Computed values

At the transition-state theory on r²SCAN+rVV10 level, the reaction SiH3(NSi2H6) → SiH2(NSi2H6)* + H* at a full inhibitor layer of aniline (bound by aniline → C6H6N* + ½ H2; 4.5 per nm²) on bare TiN(100) surface (1.78 nm² surface unit cell, gas-phase pressure of 10 Pa) (remark: not checked against measurements; with estimated vibrations) shows a log10 of the reverse rate constant in s⁻¹ at 250 °C of 13.0 and a log10 of the reaction probability at 250 °C of -20.4. According to transition-state theory on r²SCAN+rVV10, the reaction [C4H9S]* + MoCl5 → Cl* + [C4H9S]MoCl4 at a full inhibitor layer of butanethiol (bound by BuSH → C4H9S* + ½ H2; 5.3 per nm²) on W(110) + (2×1)-O(3-fold hollow) at θ = 1/2 (1.70 nm² surface unit cell, gas-phase pressure of 10 Pa) (remark: not checked against measurements; a higher saddle may lie on the way; an inhibitor lifts off the surface, over an unknown barrier; each molecule is taken to wait as the bound ion; from a constrained structure, not a true saddle; with estimated vibrations) has a log10 of the reverse rate constant in s⁻¹ at 400 °C of 0.3 and a log10 of the reaction probability at 400 °C of -6.2. According to transition-state theory on rev-vdW-DF2//r²SCAN+rVV10, the reaction N-H* + MoCl5 → N-MoCl4* + HCl on amorphous Si₂N₂O (1.7 NH₂/nm², 3.4 OH/nm², 3.4 NH/nm²) (1.18 nm² surface unit cell, gas-phase pressure of 10 Pa) (remark: this method missed its lab check on sticking probabilities; its edge-sharing tetrahedra may be unusually reactive; one patch of a glass that a learned potential made; the adsorbed by-product has given its proton to another atom; the slab has a lower form; with estimated vibrations) has a log10 of the reverse rate constant in s⁻¹ at 250 °C of 2.3. At the transition-state theory on r²SCAN+rVV10 level, the reaction CCTBA → Co2(CO)5(C6H10)* + CO (CCTBA = dicobalt hexacarbonyl tert-butylacetylene) on amorphous Si₃N₄ with 4.3 NH₂ and 4.3 NH per 100 Å² of surface (1.16 nm² surface unit cell, gas-phase pressure of 10 Pa) (remark: this method missed its lab check on sticking probabilities; a lower, reacted state exists; its edge-sharing tetrahedra may be unusually reactive; one patch of a glass that a learned potential made; the reference surface relaxed to a lower form; the slab has a lower form) shows a log10 of the reverse rate constant in s⁻¹ at 250 °C of 7.1 and a log10 of the reaction probability at 250 °C of -10.0. At the transition-state theory on ωB97M-V//r²SCAN+rVV10 level, the reaction Ru(EtCp)* + H2 → RuH(EtCp)* + H* (with that H on an atom that held the fragment) on amorphous Ta₂O₅ surface with an OH density of 4.7 nm⁻² and chemisorbed O-Ru(EtCp)* formed when Ru(EtCp)(dmpd) reacts at O-H* and releases Hdmpd (1.27 nm² surface unit cell, gas-phase pressure of 10 Pa) (remark: not checked against measurements; one patch of a glass that a learned potential made; the precursor's own reaction is doubtful; the slab has a lower form) shows a log10 of the reverse rate constant in s⁻¹ at 250 °C of 7.8. According to transition-state theory on rev-vdW-DF2//r²SCAN+rVV10, the reaction HfCl4 → HfCl3* + Cl* at a full inhibitor layer of aniline (bound by aniline → C6H6N* + ½ H2; 4.0 per nm²) on O-precovered Ru(0001) (θ = 0.25 ML, hcp hollows, 2×2 structure) (1.76 nm² surface unit cell, gas-phase pressure of 10 Pa) (remark: not checked against measurements; an inhibitor lifts off the surface, over an unknown barrier; from a constrained structure, not a true saddle; includes a rearrangement of the surface; other bonds change too; the inhibitors move aside, over an unknown barrier; the top may be a constrained point on the way into the layer; with estimated vibrations) has a log10 of the reverse rate constant in s⁻¹ at 250 °C of 1.3. At the transition-state theory on optB88-vdW//r²SCAN+rVV10 level, the reaction C5H7O2* + H2O → Hacac + OH* at a full inhibitor layer of acetylacetone (enol) (bound by Hacac → C5H7O2* + ½ H2; 2.4 per nm²) on clean (111) facet of Pt (1.67 nm² surface unit cell, gas-phase pressure of 10 Pa) (remark: r2SCAN+rVV10 missed its lab check on layers' densities and losses; a higher saddle may lie on the way; other bonds change too) shows a log10 of the reverse rate constant in s⁻¹ at 250 °C of 5.1. At the transition-state theory on r²SCAN+rVV10 level, the reaction C6H17N2Si* → CH2* + C5H15N2Si* at a full inhibitor layer of bis(dimethylamino)dimethylsilane (bound by SiMe2(NMe2)2 → SiC6H17N2* + ½ H2; 0.7 per nm²) on clean (0001) facet of Co (supercell area of 1.47 nm²) (remark: this method missed its lab check on layers' densities and losses; the products may lie far above their lowest places; with estimated vibrations) shows a log10 of the reverse rate constant in s⁻¹ at 250 °C of 11.9. According to transition-state theory on rev-vdW-DF2//r²SCAN+rVV10, the reaction C2H5S* → C2H5* + S* at a full inhibitor layer of diethyl sulfide (bound by Et2S → C2H5S* + C2H5*; 2.6 per nm²) on clean (110) facet of Mo (supercell area of 1.54 nm²) (remark: r2SCAN+rVV10 missed its lab check on layers' densities and losses; other bonds change too; the products may lie far above their lowest places; the reference surface relaxed to a lower form; with estimated vibrations) has a log10 of the reverse rate constant in s⁻¹ at 250 °C of 4.0. At the transition-state theory on r²SCAN+rVV10 level, the reaction C6H6O3P* + H* → C6H6 + HO3P* at a full inhibitor layer of phenylphosphonic acid (bound by PhPO3H2 + OH* → PC6H5O3* + H* + H2O; 3.3 per nm²) on amorphous HfO₂ with 6.7 OH/nm² (supercell area of 1.19 nm²) (remark: this method missed its lab check on layers' densities and losses; one patch of a glass that a learned potential made; other bonds change too) shows a log10 of the reverse rate constant in s⁻¹ at 250 °C of 8.0, an Ea,des of the gaseous product at 250 °C (Arrhenius) of 0.49 eV, a log10 of the prefactor of desorption of the gaseous product in s⁻¹ at 250 °C of 15.6 and a log10 k_des (k_des in s⁻¹) for the gaseous product at 250 °C of 10.8. According to transition-state theory on r²SCAN+rVV10, the reaction [C6H6N]* + MoO2Cl2 → Cl* + [C6H6N]MoO2Cl at a full inhibitor layer of aniline (bound by aniline + OH* → C6H6N* + H2O; 3.3 per nm²) on hydroxylated (0001) surface of hexagonal La₂O₃ with 10.0 OH groups per nm² (1.20 nm² surface unit cell, gas-phase pressure of 10 Pa) (remark: not checked against measurements; from a constrained structure, not a true saddle; other bonds change too; the constraint may raise the top; the slab has a lower form; the surface has many forms, and lower ones may exist; with estimated vibrations) has a log10 of the reverse rate constant in s⁻¹ at 400 °C of 3.3. According to transition-state theory on HSE06-D3(BJ)//r²SCAN+rVV10, the reaction O-H* + MoO2(acac)2 → O-MoO2(acac)* + Hacac (MoO2(acac)2 = bis(acetylacetonato)dioxomolybdenum) at a full inhibitor layer of (dimethylamino)trimethylsilane (bound by SiMe3(NMe2) + H* → SiC3H9* + C2H7N; 2.7 per nm²), less one molecule per cell, on amorphous Al₂O₃ with 7.2 OH/nm² (1.11 nm² surface unit cell, gas-phase pressure of 10 Pa) (remark: not checked against measurements; one patch of a glass that a learned potential made; the slab has a lower form; with estimated vibrations) has a log10 of the reverse rate constant in s⁻¹ at 250 °C of 0.1, an Ea,des of the gaseous product at 250 °C (Arrhenius) of 0.71 eV, a log10 k_des (k_des in s⁻¹) for the gaseous product at 250 °C of 11.1 and a log10 of the reaction probability at 250 °C of -2.1. According to transition-state theory on optB88-vdW//r²SCAN+rVV10, the reaction C4H12NSi* → CH3* + C3H9NSi* at a full inhibitor layer of bis(dimethylamino)dimethylsilane (bound by SiMe2(NMe2)2 → SiC4H12N* + C2H6N*; 1.3 per nm²) on clean (001) surface of C54-TiSi₂ (supercell area of 1.57 nm²) (remark: r2SCAN+rVV10 missed its lab check on layers' densities and losses; the products may lie far above their lowest places; the slab has a lower form; with estimated vibrations) has a log10 of the reverse rate constant in s⁻¹ at 250 °C of 7.7. At the transition-state theory on HSE06-D3(BJ)//r²SCAN+rVV10 level, the reaction Ru(cymene)(chd·H)* + H2 → Ru(chd·H)(H2)* + cymene (with further changes of bonds) on amorphous SiO₂ with 4.1 OH/nm² after O-H* + Ru(cymene)(chd) → O-Ru(cymene)(chd·H)* (1.45 nm² surface unit cell, gas-phase pressure of 10 Pa) (remark: not checked against measurements; a lower path may exist; one patch of a glass that a learned potential made; other bonds change too; the precursor's own reaction is doubtful; the saddle covers only part of the step; the slab has a lower form; with estimated vibrations) shows a log10 of the reverse rate constant in s⁻¹ at 250 °C of 8.4. According to transition-state theory on optB88-vdW//r²SCAN+rVV10, the reaction HfCp(NMe2)3 → C11H22HfN3* + H* (by C-H scission; HfCp(NMe2)3 = (cyclopentadienyl)tris(dimethylamido)hafnium) at a full inhibitor layer of thiophene (bound by thiophene → C4H3S* + ½ H2; 4.7 per nm²), less one molecule per cell, on clean (111) facet of Cu (1.48 nm² surface unit cell, gas-phase pressure of 10 Pa) (remark: not checked against measurements; a product has no bond to the surface, and might desorb; with estimated vibrations) has a log10 of the reverse rate constant in s⁻¹ at 250 °C of 11.4. At the transition-state theory on rev-vdW-DF2//r²SCAN+rVV10 level, the reaction Ru(EtCp)2 → C14H17Ru* + H* (by C-H scission; Ru(EtCp)2 = bis(ethylcyclopentadienyl)ruthenium) at a full inhibitor layer of bis(dimethylamino)dimethylsilane (bound by SiMe2(NMe2)2 + H* → SiC4H12N* + C2H7N; 2.0 per nm²) on OH-terminated a-MoO₃ (4.1 OH/nm²) as a model for molybdenum native oxide (1.46 nm² surface unit cell, gas-phase pressure of 10 Pa) (remark: not checked against measurements; a structure isn't fully relaxed; from a constrained structure, not a true saddle; its electronic state is in doubt; one patch of a glass that a learned potential made; with estimated vibrations) shows a log10 of the reverse rate constant in s⁻¹ at 250 °C of 0.9.